1. Al₂O₃-covered GaN(0001), O atom (bonded to 1 Al at 1.78 Å and 1 Ga at 1.85 Å with an angle of 121°; 0.9 Å into the amorphous Al2O3 from the interface at the Ga face (0001) of GaN) in a stack: PBEsol ΔSCF on HSE06 geometries (remark: atoms' shifts narrowly missed their lab check; one small model of the interface; the glass has partly ordered) O 1s core-electron binding energy shift (ΔCEBE), with the a-Al₂O₃ interior average set to zero -1.41 eV, initial-state shift ΔEB of the O 1s level relative to its mean in the interior of the amorphous Al₂O₃ -0.53 eV, final-state (relaxation) component of the O 1s chemical shift referenced to the mean peak position inside the amorphous Al₂O₃ -0.88 eV
2. monoclinic-phase (001) HfO₂ on top of a-SiO₂, O atom (bonded to 1 Si at 1.59 Å and 1 Hf at 1.99 Å with an angle of 130°; bonded to the added Hf; 1.9 Å into the amorphous SiO2 from the interface) at interstitial Hf (charge +4; 1.4 Å into the amorphous SiO2 from the interface) in a stack: r²SCAN ΔSCF on HSE06 geometries (remark: atoms' shifts narrowly missed their lab check; one small model of the interface; includes a wider rearrangement of the stack; atoms move off their sites) change in the same atom's O 1s binding energy on introducing the defect 0.33 eV
3. In-terminated InP(001)/Al₂O₃ heterostructure, O atom (bonded to 1 Al at 1.75 Å and 2 In at 2.05 to 2.09 Å; 0.3 Å into the InP from the interface) in a stack: PBEsol ΔSCF on HSE06 geometries (remark: atoms' shifts narrowly missed their lab check; one small model of the interface; includes this model's interface dipole) O 1s core-electron binding energy shift (ΔCEBE), with the a-Al₂O₃ interior average set to zero -0.78 eV, initial-state shift ΔEB of the O 1s level relative to its mean in the interior of the amorphous Al₂O₃ 0.25 eV, final-state (relaxation) component of the O 1s chemical shift referenced to the mean peak position inside the amorphous Al₂O₃ -1.03 eV
4. amorphous multicomponent oxide with In, Ga and Zn cations in a mole ratio of 5:1:3, O atom (of those within 4 Å) whose 1s level changes most at an O vacancy (charge +2): LAK ΔSCF on r²SCAN geometries (remark: not checked against measurements; a learned potential made the glass; without the cell's charged background, about 0.2 eV higher per unit of positive charge; some sites aren't minima in HSE06; some sites include a lasting rearrangement of the glass) mean O 1s core-level binding-energy shift over 16 sites (relative to the O mean in the defect-free film) 0.24 eV, O 1s BE shift vs. the defect-free film's O mean (lowest of 16 sites) -0.48 eV, maximum ΔEB(O 1s) over 16 sites, referenced to the mean for O in the defect-free film 1.07 eV, site-averaged oxygen 1s core-electron binding energy shift (ΔCEBE) for the 3 sites bonded to 2 indium and 2 zinc atoms, relative to the oxygen mean in the defect-free film 0.11 eV, site-averaged oxygen 1s core-electron binding energy shift (ΔCEBE) for the 4 sites bonded to 3 indium and 1 zinc atoms, relative to the oxygen mean in the defect-free film 0.45 eV
5. amorphous InGaZnO4 of low density (5.53 g/cm³), O atom (neighbours Ga at 1.88 Å (which has 4 O), Ga at 1.89 Å (5 O), Ga at 1.93 Å (5 O)), defect-free, quenched sample 7: LAK ΔSCF on r²SCAN geometries (remark: not checked against measurements; a learned potential made the glass) O 1s chemical shift in binding energy, referenced to the average of all O sites in the defect-free film 0.45 eV
6. amorphous multicomponent oxide with In, Ga and Zn cations in a mole ratio of 1:1:4, O atom (of a hydroxyl; neighbours Zn at 2.16 Å (which has 5 O), In at 2.20 Å (6 O), In at 2.26 Å (6 O); H at 0.977 Å; 0.98 Å from the defect) at interstitial H (charge +1; as a hydroxyl; nearest metals Zn at 2.5 Å, Zn at 2.5 Å, In at 2.6 Å, Zn at 2.7 Å and In at 2.7 Å): r²SCAN ΔSCF (remark: a learned potential made the glass; includes a lasting rearrangement of the glass; without the cell's charged background, about 0.2 eV higher per unit of positive charge) O 1s chemical shift in binding energy, referenced to the average of all O sites in the defect-free film 1.44 eV
7. SiO2 on Si(001) (model 3), O atom (bonded to 2 Si at 1.62 to 1.65 Å with an angle of 132°; 3.1 Å from the defect's centre; 1.5 Å into the amorphous SiO2 from the interface) at a Si dangling bond (backed by three Si, a centre of the Pb family) (charge 0; spin moment 1 μB; 0.9 Å into the Si from the interface) in a stack: HSE06 ΔSCF (remark: atoms' shifts narrowly missed their lab check; one small model of the interface; the mean of any spin-split line) change in the same atom's O 1s binding energy on introducing the defect -0.01 eV
8. Al2O3/SiO2 on Si(001), O atom (bonded to 2 Si at 1.58 to 1.60 Å with an angle of 134°; 0.3 Å into the amorphous Al2O3 from the SiO2/Al2O3 interface nearest the channel's upper face) in a stack: HSE06 ΔSCF (remark: atoms' shifts narrowly missed their lab check; one small model of the interface; includes this model's interface dipole) O 1s binding energy shift with respect to the average peak position within the amorphous SiO₂ on the upper surface of the channel 0.66 eV
9. Si(001)–HfO₂ interface, O atom (bonded to 3 Hf at 2.10 to 2.14 Å; 3.4 Å from the defect's centre; 2.3 Å into the amorphous HfO2 from the interface) at a Si dangling bond (backed by three Si) with P in place of the Si (charge 0; 0.5 Å into the Si from the interface) in a stack: r²SCAN ΔSCF on HSE06 geometries (remark: atoms' shifts narrowly missed their lab check; one small model of the interface) change in the same atom's O 1s binding energy on introducing the defect -0.01 eV
10. a-In-Zn-O (cation ratio In:Zn = 1:1), O atom (neighbours Zn at 2.16 Å (which has 4 O), Zn at 2.27 Å (4 O), In at 2.30 Å (5 O), In at 2.35 Å (6 O), In at 2.40 Å (6 O)), quenched sample no. 4, free of defects: LAK ΔSCF on r²SCAN geometries (remark: not checked against measurements; a learned potential made the glass) O 1s chemical shift in binding energy, referenced to the average of all O sites in the defect-free film -0.19 eV
11. amorphous multicomponent oxide with In, Ga and Zn cations in a mole ratio of 1:1:2, O atom (neighbours Zn at 1.98 Å (which has 3 O), In at 2.08 Å (6 O), In at 2.16 Å (6 O); 3.37 Å from the defect) at an O vacancy (charge 0; the missing O was bonded to 1 In and 2 Zn; nearest metals In at 1.8 Å, Zn at 1.8 Å, Zn at 2.2 Å, Zn at 2.8 Å and In at 3.4 Å): LAK ΔSCF on r²SCAN geometries (remark: not checked against measurements; a learned potential made the glass) O 1s chemical shift in binding energy, referenced to the average of all O sites in the defect-free film -1.13 eV
12. hydroxyl-covered monoclinic HfO₂(-111) with OH densities of 2.3 nm⁻² (terminal) and 2.3 nm⁻² (bridging), O atom (in C2H7HfNO; bonded to H and Hf) of the adsorbed product of the step (O)2Hf(NMe2)2* + H2O → (O)2Hf(NMe2)(OH)* + HNMe2 (earlier: Hf(NMe2)4 binds at O-H and loses NMe2 as HNMe2, then the grafted group loses NMe2 as HNMe2 to another O-H), θ = 0.76 nm⁻²: PBEsol ΔSCF on r²SCAN+rVV10 geometries (remark: not checked against measurements; the product may have lower forms) O 1s core-level shift with respect to O bound to 2 H atoms in gaseous H₂O -3.25 eV
13. amorphous SiO2 with 4.1 Si-CH3 per nm², O atom (bonded to C and Si of the surface) of reacted atomic O (turned into CH3O (with CH3 from the slab, on Si)), coverage 0.69 per nm²: HSE06 ΔSCF on r²SCAN+rVV10 geometries (remark: not checked against measurements; one small patch, and a learned potential made the glass; other products may be lower) O 1s core-level shift with respect to O bound to 2 H atoms in gaseous H₂O -2.67 eV
14. a-In-Ga-O (cation ratio In:Ga = 2:1), O atom (of a hydroxyl; neighbours Ga at 1.91 Å (which has 5 O), Ga at 2.08 Å (5 O), In at 2.52 Å (6 O); H at 0.978 Å; 0.98 Å from the defect) at interstitial H (charge +1; as a hydroxyl; nearest metals Ga at 2.4 Å, In at 2.4 Å, Ga at 2.6 Å, Ga at 2.6 Å and In at 2.8 Å): HSE06 ΔSCF on r²SCAN geometries (remark: a learned potential made the glass; includes a lasting rearrangement of the glass; without the cell's charged background, about 0.2 eV higher per unit of positive charge) O 1s chemical shift in binding energy, referenced to the average of all O sites in the defect-free film 1.80 eV
15. clean Ir(111) surface, O atom (bonded to N) of intact adsorbed NO, θ = 0.98 nm⁻²: PBEsol ΔSCF on r²SCAN+rVV10 geometries (remark: not checked against measurements) O 1s BE shift from O with 2 bonded H neighbors in H₂O vapor (WF of the adsorbate-free surface added) -3.61 eV
16. a-Ga-Zn-O (cation ratio Ga:Zn = 1:5), O atom (neighbours Ga at 1.79 Å (which has 4 O), Zn at 1.92 Å (3 O), Zn at 1.93 Å (4 O); 2.71 Å from the defect) at an O vacancy (charge 0; the missing O was bonded to 1 Ga and 2 Zn; nearest metals Ga at 1.6 Å, Zn at 1.6 Å, Zn at 1.7 Å, Zn at 3.2 Å and Ga at 3.3 Å): HSE06 ΔSCF on r²SCAN geometries (remark: not checked against measurements; a learned potential made the glass) O 1s chemical shift in binding energy, referenced to the average of all O sites in the defect-free film 0.17 eV